Computed values

When Pca2_1 HfO2:(Al,Y) with 6.25% Al and 6.25% Y on the cation sublattice and 3.12% charge-compensating V_O on the O sublattice (stress-free, one quasi-random Hf28Al2Y2O62 cell, single domain, axis 1 the long one and 3 along the polarization as counted from fluorite) is calculated with DFT-PBEsol (remark: not checked against measurements; the polar phase is strongly distorted), the e33 is -0.89 C/m2, the e31 is -0.41 C/m2, the e32 is -0.90 C/m2, the e15 is 0.23 C/m2 and the e24 is 1.26 C/m2. We ran DFT-r2SCAN on the extrinsic stacking fault on (111) in germanium (Ge) (Fd-3m) and found that its excess volume per unit fault area, ΔV/A is 0.024 Å. When a C atom (in C3H7O; bonded to 3 H and C; one of 2 alike) of reacted acetone (turned into C3H7O (with H from the slab, on Si)) on (2×1)-reconstructed Si0.5Ge0.5(100) with each dimer atom capped by a single H (coverage 0.82 per nm²) is calculated with r²SCAN+rVV10 (remark: one random arrangement of the alloy; other products may be lower), the r(C-H) is 1.09 Å, the bond distance R(C–C) is 1.51 Å and the perpendicular height above the outermost heavy atom of the adsorbate-free substrate is 2.9 Å. We ran HSE06 ΔSCF on r²SCAN+rVV10 geometries on a Cl atom (in Cl4Ta; bonded to Ta, and to Hf of the surface) of the adsorbed product of the step O-H* + TaCl5 → O-TaCl4* + HCl on hydroxylated monoclinic HfO2(001), with 7.6 bridging OH per nm² (coverage 0.95 per nm²) (remark: its lab check passed, but had no case like this; the product may have lower forms) and found that its Cl 2p3/2 XPS peak position on a binding-energy scale zeroed at the adsorbate-free surface's vacuum level and calibrated with one measured line is 203.94 eV.